DFT results

PBEsol run on Bi5Sb7 (Cm) finished: polycrystalline shear modulus in the Voigt-Reuss-Hill approximation = 22.13 GPa, Young's modulus (Voigt–Reuss–Hill average) = 56.26 GPa, ν_VRH = 0.271, polycrystalline longitudinal elastic wave velocity v_l = 2.927 km/s, shear sound speed (polycrystalline) = 1.641 km/s, Debye temperature (elastic) = 171.4 K
HSE06+D3(BJ) run on AgBiSBr2 (Cmcm), P atom occupying a S lattice site (P_S), 1 in 6 (remark: doubtful: it includes the strain energy of another functional's geometry) finished: energy of substitution = 2.01 eV
WC run on ordered Ga0.25Al0.75As0.25P0.25Sb0.5 (Cm) (remark: doubtful: it includes the strain energy of another functional's geometry) finished: E_mix (ref. GaAl3As2Sb2 and GaAl3P2Sb2, both Cm) = -2.924 meV atom⁻¹
r2SCAN run on TiNi6Zn (P4/mmm), neutral Zn vacancy, 32-atom cell finished: electronic density of states near the Fermi level (within about 0.4 eV) = 0.658 states/eV per atom, spin polarization around the Fermi energy = -57.04 %, total spin magnetic moment of the cell = 7.015 μB, largest local magnetic moment (spin contribution) = 0.441 μB
HSEsol run on ilmenite-type LiNbO3 (R-3) finished: computed maximum bandgap in the neighbourhood of the Fermi energy = 5.611 eV, computed gap between the highest occupied and lowest unoccupied levels = 5.611 eV [measured: LiNbO3 (trigonal, R3c): band gap = 4.2 eV (single crystal)]
r2SCAN run on PbHgSSe (P3m1), Sb substituting for Pb, 11.1% Sb finished: unit-cell edge length a = 4.322 Å, unit-cell edge length c = 7.058 Å, average bond length at the dopant site (3 nearest neighbors) = 2.544 Å, volumetric strain based on volume per atom = -0.127 %
HSE06 run on (10-10)-oriented MgYNi2Si2 surface (P-3m1), 7.0 Å film finished: electronic density of states near the Fermi level (within about 0.2 eV) = 0.355 states/eV per atom
OFR2 run on Nb3Rh7 (C2/m), (100) surface, 13.7 Å film finished: electronic density of states near the Fermi level (within about 0.2 eV) = 0.724 states/eV per atom
WC run on Zr4NO (I41md), (110) surface, 10.7 Å film finished: workfunction = 2.78 eV
HSE06 run on ordered Cd0.5Hg0.25Zn0.25S (P-4m2), Te atom occupying a S lattice site (Te_S) (next to 2 Cd and 2 Hg), 1 in 16 finished: computed maximum bandgap in the neighbourhood of the Fermi energy = 1.395 eV, computed gap between the highest occupied and lowest unoccupied levels = 1.395 eV
r²SCAN+rVV10 run on Sr2LaFe3O9 (P-3m1), neutral Fe monovacancy (V_Fe) (site 1 of 2), 45-atom cell, from the pure elements finished: formation energy = 4.49 eV
r²SCAN+rVV10 run on ordered Sn1.5Ge0.5O3 (R3) finished: median photon energy hν for optical transitions = 6.909 eV, E_mix (ref. Sn2O3 and Ge2O3, both R-3) = 44.93 meV atom⁻¹
HSE06 run on (1 0 0)-oriented ordered Hg0.5Zn0.5Se surface (Pna21), 14.3 Å film finished: computed E_g^dir = 1.517 eV
BEEF-vdW run on IrPd3Al4 (R3) finished: electronic density of states near the Fermi level (within about 0.4 eV) = 0.384 states/eV per atom
PBEsol+SOC run on FeCo3Ga2 (P4/mmm), (110) surface, 4.0 Å film finished: surface energy per unit area = 1.99 J m⁻²
HSEsol+SOC run on (1 1 0)-oriented Ba2LaAu surface (P4mm), 8.3 Å film finished: workfunction = 2.34 eV
DD-r²SCANH run on SrGe2O5 (C2/c), Rb atom occupying a Sr lattice site (Rb_Sr), 1 in 4 finished: computed gap between the highest occupied and lowest unoccupied levels = 3.663 eV, total spin magnetic moment of the cell = 1 μB, largest local magnetic moment (spin contribution) = 0.806 μB
PBEsol run on YScSe2 (P4/mmm), P substituting for Se (next to 2 Sc and 4 Y), 1 in 16 finished: electronic density of states near the Fermi level (within about 0.4 eV) = 0.571 states/eV per atom
r2SCAN run on (1 1 0)-oriented HfPd4Zn5 surface (P4/mmm), 8.7 Å film finished: mean nearest-neighbor separation = 2.603 Å, z_max − z_min of the slab's atomic positions = 6.722 Å, minimum distance between any two atoms = 2.534 Å
HSE06 run on La2Pd6Al (P-3m1) finished: computed energy gap = 0.00 eV
BEEF-vdW run on YbCeSe3 (Cmcm), (100) surface, 6.0 Å film (remark: doubtful: it includes the strain energy of another functional's geometry) finished: surface energy per unit area = 0.73 J m⁻²
rVV10 run on SnGe6Se3Te4 (Cm), neutral Ge monovacancy (V_Ge) (site 4 of 6), 42-atom cell, from the pure elements (remark: doubtful) finished: formation energy = 1.02 eV
PBEsol run on (1 0 0)-oriented KAgSe surface (P4/nmm), 17.8 Å film finished: surface energy per unit area = 0.37 J m⁻²
r2SCAN run on HfZrGa2 (I41md), (110) surface, 8.1 Å film finished: workfunction = 4.42 eV
HSE06 run on Cs2HgClBr3 (Immm), (100) surface, 10.9 Å film finished: mean nearest-neighbor separation = 2.962 Å, z_max − z_min of the slab's atomic positions = 8.690 Å, minimum distance between any two atoms = 2.602 Å
PBEsol run on YNiAlGa (Cmc21) finished: electronic density of states near the Fermi level (within about 0.4 eV) = 0.452 states/eV per atom, polycrystalline shear modulus in the Voigt-Reuss-Hill approximation = 56.65 GPa, Young's modulus (Voigt–Reuss–Hill average) = 142.9 GPa, E_mix (ref. YNiGa2 and YNiAl2, both Cmcm) = -0.972 meV atom⁻¹, ν_VRH = 0.261, polycrystalline longitudinal elastic wave velocity v_l = 5.421 km/s
HSE06 run on (1 1 0)-oriented beta-Ni2P2O7 surface, 9.9 Å film (remark: not the ground state) finished: ionization energy = 8.19 eV
r²SCAN+D4 run on (0 1 0)-oriented AgCdAlTe3 surface (Cm), 6.6 Å film finished: computed E_g^dir = 1.448 eV
PET-OMat-S (machine-learned potential) run on ordered HfZr1.5Ti0.5In (Fmmm) finished: polycrystalline shear modulus in the Voigt-Reuss-Hill approximation = 46.50 GPa, Young's modulus (Voigt–Reuss–Hill average) = 118.9 GPa, max. Γ phonon freq. (computed cell) = 189.6 cm^-1, E_mix (ref. HfTi2In and HfZr2In, both P4/mmm) = 15.10 meV atom⁻¹, ν_VRH = 0.278, polycrystalline longitudinal elastic wave velocity v_l = 4.151 km/s
LDA run on ordered Sn1.5Ge3.5C (Cm) finished: electronic density of states near the Fermi level (within about 0.4 eV) = 0.189 states/eV per atom
HSE06 run on (0 1 0)-oriented Y6P5As surface (C2/m), 6.0 Å film finished: workfunction = 3.82 eV
PBEsol run on Fe5CoPt2 (I4/mmm), neutral Fe on the Pt site (Fe_Pt), 32-atom cell finished: average outward movement of the atoms coordinating the defect site = -0.036 Å, displacement d_max of the most displaced host atom = 0.038 Å